Simulation summary

Pt$_2$CsSe$_3$ (space group #166) was studied in GGA-PBEsol, where its conduction-band effective mass equals 0.38 m_e.
TaO$_2$ (space group #166) was studied in PBE+D3(BJ), where its in-plane ρλ product equals 6.775 10⁻¹⁶ Ω m² and its c-axis resistivity–mean free path product equals 57.28 10⁻¹⁶ Ω m².
Within EAM (force field), Pd$_3$Pt$_3$Fe$_2$ (space group #99) (under biaxial strain of -0.75% in the (001) plane) is found to have a total energy per atom referenced to zero strain of 1.100 meV per atom and a ⟨σ$_∥$⟩ (tension positive) of -1.708 GPa.
Within PET-MAD-S 1.6 (machine-learned potential), Ti$_3$C$_2$Si MAX phase (under biaxial strain of -0.75% in the (11$\bar{2}$0) plane) is found to have a total energy per atom referenced to zero strain of 1.453 meV per atom and a ⟨σ$_∥$⟩ (tension positive) of -2.629 GPa.